1. amorphous In-Ga-Zn oxide (In:Ga:Zn = 1:4:1), Ga atom (bonded to 5 O; 3.75 Å from the defect) at an O vacancy (charge 0; the missing O was bonded to 2 Ga and 1 Zn; nearest metals Zn at 1.3 Å, Ga at 1.5 Å, Ga at 2.9 Å, Ga at 3.2 Å and Ga at 3.3 Å): r2SCAN meta-GGA (remark: such values missed their lab check; a learned potential made the glass) quadrupole coupling C_Q of ⁷¹Ga 11.1 MHz, field-gradient asymmetry η 0.24
2. Si dangling bond back-bonded to two Si and one O near the HfO2/Si(001) interface, 0.6 Å into the Si from interface 2, the lower (001) face of Si against HfO2, total charge 0, reaction: among the atoms of Si• + HF, a step that breaks Hf-F and O-Hf and forms Si-F: HSE06 + transition-state theory with a kT/h prefactor (remark: one path at one site in one model; a more direct path may be much lower; the reactants have a lower arrangement; not checked against measurements) log10 of the forward rate per second (at 125 °C) 6.7, log10 of the forward rate per second (at 400 °C) 9.5
3. dissociation of adsorbed SiH3Cl into adsorbed SiH2Cl and H on the Cl-covered, Si-terminated CoSi2(111) surface (9.9 Cl nm⁻²), 1.12 nm² cell: r2SCAN+rVV10//rev-vdW-DF2 (remark: the same calculation in rev-vdW-DF2 missed its lab check on clean surfaces' barriers; the surface itself rearranges; the layer has a lower arrangement that the search missed; the layer rearranges into a higher form than its reference, and a lower one may exist; may include a further rebuilding of the surface; DFT didn't follow the whole path) activation barrier from the adsorbed reactant 2.06 eV
4. freestanding (101)-oriented tetragonal HfO2 (P42/nmc) thin film with a thickness of 8 cation layers, indexed on a 3.6 × 3.6 × 5.2 Å cell, with 4 H2O taken up on each face per 45 Å² cell: PBEsol on r2SCAN+rVV10 geometries (remark: the same calculation in r2SCAN+rVV10 missed its lab check; it may have no barrier to the lower form; only metastable) surface energy (mean of both faces, relative to the crystal and free H2O at 0 K) -0.34 J/m², energy change from the bare film (per H2O taken up, negative if favorable) -1.104 eV
5. ordered Hf0.5Zr0.5O2 [Pc], lanthanum dopant on a zirconium site, net spin 1 μB at charge 0 and 0 μB at charge -1: HSE06 hybrid DFT (remark: the same atoms are lower as another defect; the host also self-traps holes; from an extrapolated curve; such barriers missed their lab check, and real ones can be far lower) classical capture barrier from the configuration-coordinate curves (hole capture at charge -1) 0.03 eV, Marcus capture barrier (hole capture at charge -1) 0.06 eV
6. amorphous In-Ga oxide (In:Ga = 1:2), O atom (bonded to 1 In and 3 Ga; 2.68 Å from the defect) at interstitial H (charge -1; as a hydroxyl; nearest metals Ga at 2.4 Å, Ga at 2.4 Å, Ga at 2.5 Å, Ga at 2.7 Å and In at 2.9 Å): LAK on r2SCAN geometries (remark: such values missed their lab check; a learned potential made the glass; metals trap two of the electrons, and in HSE06 such forms are almost never as stable as charge +1; includes a lasting rearrangement of the glass) quadrupole coupling C_Q of ¹⁷O -1.70 MHz
7. Co(Me-amd)2 adsorbed on Co/Si-terminated CoSi(100) precovered with 10.2 H per nm², 1.56 nm² cell, Me-amd: N,N'-dimethylacetamidinate: RPBE//rev-vdW-DF2 (remark: the same calculation in rev-vdW-DF2 missed its lab check on clean surfaces) adsorption energy (negative if bound) -0.52 eV, change in adsorption energy from the clean surface (positive if weaker) 1.91 eV
8. In2O3(111) (bixbyite, Ia-3, clean surface), etch step *OH + *OH → *O + H2O(g) (H2O forming from OH and a neighbouring OH; once the site has reacted with 2 HBr), 1.78 nm² cell: rev-vdW-DF2//r2SCAN+rVV10 (remark: not checked against measurements; the initial surface may have a lower form) activation barrier 1.36 eV
9. vitreous Zr2Al2O7, reaction Al-O + HCl → Al-Cl + H-O of one molecule with one Al-O bond, at one 1.83 Å bond picked for a low product, with the attacked Al bonded to 5 O, and the leaving O to 2 Al and 1 Zr at angles of 111° and 127° to the bond, in the product: r2SCAN+rVV10 (remark: a learned potential made the glass; other bonds change too; the molecule splits at another bond first; the attacked bond doesn't fully break) Bader charge of the attacked Al 2.51 e, Bader charge of the leaving O -1.50 e, Bader charge of the molecule's Cl -0.80 e, Bader charge of the transferred H 0.64 e
10. amorphous InGaO_x (In/Ga = 1/5), Ga atom (bonded to 4 O; 2.12 Å from the defect) at an O vacancy (charge +2; the missing O was bonded to 1 In and 2 Ga; nearest metals Ga at 2.1 Å, Ga at 2.3 Å, In at 2.4 Å, Ga at 3.1 Å and Ga at 3.2 Å): LAK on r2SCAN geometries (remark: such values missed their lab check; a learned potential made the glass; includes a lasting rearrangement of the glass) quadrupole coupling C_Q of ⁷¹Ga 29.5 MHz
11. initially bare Mo(100), then modified (added F: 2.5 per nm²), recoil ejection of F from the surface, kick along the outward normal to the F atom, which has 2 F-Mo bonds to the surface and is outermost, 0.79 nm² cell at 0 K: PBEsol on r2SCAN geometries (remark: the same calculation in r2SCAN missed its lab check on differences between elements' cohesive energies) frozen-atom removal energy (to take neutral F far away with every atom frozen) 5.87 eV
12. the aqueous cleavage of the Si-Si bond of SiH2(OH)-SiH3 (a cluster model of silicon) by HF2⁻ with NH4⁺, 3 further explicit waters, etchant at 1 mol/L, its parts already together, associative path: DLPNO-CCSD(T)/CBS//B3LYP-D4 plus ωB97M-V/SMD solvation (remark: this method missed its lab check; no saddle was found, so a constrained structure stands in for it) Gibbs energy of the first transition state relative to the separated reactants (Si-F forms and 2 H transfers, 25 °C) 76.4 kJ/mol
13. zincblende ZnSe, selenium-on-zinc antisite, net spin 0 μB at charge 0 and 1 μB at charge -1: r2SCAN meta-GGA (remark: a lower electronic state was found; such values missed their lab check) relaxation energy (charge 0, from the geometry of charge -1) 0.91 eV
14. amorphous InZnO_x (In/Zn = 1/2), In atom (bonded to 5 O; to 6 O without the defect; 2.50 Å from the defect) at an O vacancy holding one H (charge +1; as H on metal; the missing O was bonded to 2 In and 2 Zn; nearest metals Zn at 2.0 Å, In at 2.1 Å, Zn at 2.1 Å, In at 2.5 Å and Zn at 2.9 Å): HSE06 on r2SCAN geometries (remark: such values missed their lab check, which had only other elements; a learned potential made the glass) quadrupole coupling C_Q of ¹¹⁵In 277 MHz
15. zincblende Si0.5Ge0.5, pair made of the oxygen interstitial and a germanium vacancy defect, an ordered alloy, net spin 1 μB at charge -1 and 0 μB at charge -2: HISS (remark: the same atoms are lower as another defect; from an extrapolated curve; such barriers missed their lab check, and real ones can be far lower) classical capture barrier from the configuration-coordinate curves (hole capture at charge -2) 1.43 eV
16. SiH2CH3 adsorbed on Si-terminated PtSi(011) (axes b < a < c) precovered with 3.8 CH3 per nm², 1.58 nm² cell: r2SCAN+rVV10//rev-vdW-DF2 (remark: the same calculation in rev-vdW-DF2 missed its lab check on clean surfaces) formation energy (against CH4(g), SiH4(g) and H2(g)) -0.85 eV, change in adsorption energy from the clean surface (positive if weaker) 0.07 eV
17. cubic Mo3Si [Pm-3n], interstitial argon (Ar_{i}) diffusion: RPBE on rescaled r2SCAN geometries (remark: not checked against measurements; the small cell strains the interstitial, raising its energy) migration barrier for diffusion in three dimensions (without zero-point energy) 0.41 eV, migration barrier for diffusion in three dimensions (with zero-point energy from r2SCAN) 0.40 eV
18. a-InGaZnO (In:Ga:Zn = 10:1:1), 13 O atoms (those within 4 Å of the defect) at an O vacancy holding one H (charge -1; as H on metal; the missing O was bonded to 3 In; nearest metals In at 1.8 Å, In at 2.2 Å, In at 2.2 Å, In at 2.9 Å and In at 3.6 Å): r2SCAN meta-GGA (remark: not checked against measurements; a learned potential made the glass; it may ionize in a larger cell; metals trap two of the electrons, and in HSE06 such forms are almost never as stable as charge +1; without the cell's charged background, about 0.2 eV higher per unit of positive charge) mean initial-state O 1s binding-energy shift (relative to the same atoms without the defect) -0.16 eV
19. TiO2 [P42/mnm], rutile-type structure, in shear on (010) along [001], other stresses relaxed: r2SCAN meta-GGA (remark: past the first instability in r2SCAN) true shear stress (at 38.5% shear strain) 27.8 GPa
20. interstitial F at the coincidence interface of Si-terminated NiSi2(111) with Ta-terminated WC-type TaN(0001), one solute atom per 0.88 nm², matched at 7:12 surface cells, rotated by 10.9°, TaN strained by -1% and -1%: DFT (PBEsol) (remark: the same calculation in r2SCAN missed its lab check; an idealized interface, with no sites tried inside the TaN; the conductor would break within itself first) Rice-Wang change in the work of separation per solute atom (negative if embrittling) (solute on the NiSi2 fracture surface) -2.15 eV
21. a-InGaZnO (In:Ga:Zn = 1:1:2), O atom (neighbours Ga at 1.96 Å (which has 5 O), Zn at 2.08 Å (5 O), In at 2.15 Å (6 O), In at 2.18 Å (5 O)), defect-free, quenched sample 7, 1 eV broadening, energy scale calibrated to ZnO's measured peak: r2SCAN with a full core hole (remark: not checked against measurements; a learned potential made the glass) peak cross-section of the O K-edge absorption (1st of 2 peaks) 0.98 Mb, peak cross-section of the O K-edge absorption (2nd of 2 peaks) 0.88 Mb
22. a-InGaZnO (In:Ga:Zn = 5:1:3), O atom (bonded to 3 In and 1 Zn; 3.87 Å from the defect) at interstitial H (charge -1; as a hydroxyl; nearest metals In at 2.5 Å, In at 2.6 Å, In at 2.6 Å, Ga at 2.7 Å and Zn at 3.0 Å): r2SCAN meta-GGA (remark: not checked against measurements; a learned potential made the glass; it may ionize in a larger cell; metals trap two of the electrons, and in HSE06 such forms are almost never as stable as charge +1; without the cell's charged background, about 0.2 eV higher per unit of positive charge; with the core hole its sign may differ) initial-state O 1s binding-energy shift (relative to its element's mean in the defect-free film) -0.10 eV, initial-state O 1s binding-energy shift (relative to the same atom without the defect) 0.00 eV
23. bulk InP (F-43m) in which B substitutes for 6.25% of the In (N_B = 1.2×10²¹ cm⁻³), periodic array of neutral dopants, at the undoped r2SCAN+rVV10 lattice, no spin-orbit coupling: HSE06 on r2SCAN geometries (remark: not checked against measurements) band velocity relative to the undoped band's (corrected for the array's band folding, conduction band, at the level that one electron per dopant would reach) 0.91, spectral weight kept by the unfolded band (conduction band, at the level that one electron per dopant would reach) 70 %, share of the band on B (conduction band, at the level that one electron per dopant would reach) 5.4 %, share of the band on the replaced atom before doping (conduction band, at the level that one electron per dopant would reach) 3.5 %
24. (2×2)-O_fcc/Ir(111) at θ_O = 0.25, Cl atom (bonded to Ir of the surface) of reacted NbCl5 (split into Cl4Nb (on Ir and O) and Cl (on Ir)), coverage 0.98 per nm²: r2SCAN ΔSCF on r2SCAN+rVV10 geometries (remark: its lab check passed, but had no case like this; other products may be lower) core-level Cl 2p3/2 binding energy (from the Fermi level, calibrated to one measured line) 196.73 eV
25. a single Bi adatom on bare wurtzite ZnO(10-10), unreacted with the surface: rev-vdW-DF2 (remark: the same calculation in r2SCAN+rVV10 missed its lab check) binding energy against the free atom (positive if bound) 1.77 eV
26. gas-phase protolysis Pt(CH3)3Cp + CH3C(O)OH → Pt(CH3C(O)O)(CH3)2Cp + CH4: transition-state theory with Eckart tunneling on r2SCAN-D4//ωB97X-D3(BJ) (remark: the same calculation in ωB97M-V missed its lab check on rates) log10 of the rate constant in cm³ molecule⁻¹ s⁻¹ (100 °C, high-pressure limit) -28.2, log10 of the rate constant in cm³ molecule⁻¹ s⁻¹ (200 °C, high-pressure limit) -25.7, log10 of the rate constant in cm³ molecule⁻¹ s⁻¹ (300 °C, high-pressure limit) -24.0, log10 of the rate constant in cm³ molecule⁻¹ s⁻¹ (400 °C, high-pressure limit) -22.7
27. AuAl2 [Fm-3m], free-standing 1.17 nm diameter [100] nanowire, 36 atoms per repeat, as Al24Au12, 300 K, current along the wire: r2SCAN meta-GGA (remark: not checked against measurements; partly reconstructed from the ideal cut) ballistic conductance 7.31 G₀, ballistic conductance per cross-sectional area 0.524 ×10¹⁵ S/m², ratio to the bulk's ballistic conductance per area 0.714, ratio to the bulk's conductivity (at the same constant relaxation time) 0.261
28. RuAl [Pm-3m], Cd migration by the vacancy mechanism, on Ru's site, paired with a vacancy of Ru: r2SCAN meta-GGA Bader charge of Cd (at the transition state) -0.46 e, magnetic moment of Cd (at the transition state) 0 μB, relaxation volume (at the transition state) 8.9 Å³, shortest Cd-Al distance (at the transition state) 2.71 Å, shortest Cd-Ru distance (at the transition state) 2.88 Å
29. hydroxylated, reconstructed SrO-terminated (001) surface of tetragonal SrTiO3, with OH bridging two Sr and lattice OH, after replacing 1.7 OH per nm² by Cl, reaction OH(surface) + HCl(g) → Cl(surface) + H2O(g), 1.21 nm² cell: RPBE//r2SCAN+rVV10 (remark: not checked against measurements) mean reaction energy (from zero up to this coverage) -1.01 eV, mean reaction energy (from 0.8 per nm² up to this coverage) -0.98 eV
30. bare W(110), ordered monolayer of the amine C6H7N (R-NH2 → RNH2*, R = phenyl): BEEF-vdW on rev-vdW-DF2 geometries (remark: not checked against measurements; a small difference, which magnifies errors; at one density or more, a ring has leant over, and binds through its carbons) reaction energy per added molecule (on going from 3.54 to 4.04 per nm², negative if favourable) -0.7 eV
31. α-cristobalite SiO2(101) with 4.9 single silanols per nm², etch step (*O)SiF3 + HF(g) + NH3(g) → *OH + NH3(g) + SiF4(g) (HF breaking the last Si-O back bond, with NH3 as the proton's relay), 1.63 nm² cell: rev-vdW-DF2//r2SCAN+rVV10 (remark: not checked against measurements) reaction energy (from the separated reactants to the separated products) 0.03 eV, reaction energy (from the separated reactants to the separated products, at the best site found) -0.07 eV, reaction energy (from the separated reactants to the adsorbed products, before desorption) -1.04 eV, desorption energy of both gaseous products 1.07 eV
32. a free-standing (001) film of 6 cation layers cut from polar orthorhombic (Pca21) Hf0.5Zr0.5O2, polar axis c, Hf and Zr in alternate planes, 1×2 cell, with 2 × (OH⁻ added on the positive face and H⁺ added on the negative face), doped with 2 Sc for Hf and 1 O vacancy per 53 Å² cell, dopants in the outermost cation layer at the polarization's positive face: r2SCAN+rVV10 (remark: not checked against measurements; includes a lasting rearrangement of the host) mean change on doping in the bond vectors of cation layer 1 (counted from the polarization's positive face) 0.47 Å, mean change on doping in the bond vectors of cation layer 2 (counted from the polarization's positive face) 0.14 Å, mean change on doping in the bond vectors of cation layer 3 (counted from the polarization's positive face) 0.06 Å, mean change on doping in the bond vectors of cation layer 4 (counted from the polarization's positive face) 0.02 Å, mean change on doping in the bond vectors of cation layer 5 (counted from the polarization's positive face) 0.01 Å, mean change on doping in the bond vectors of cation layer 6 (counted from the polarization's positive face) 0.00 Å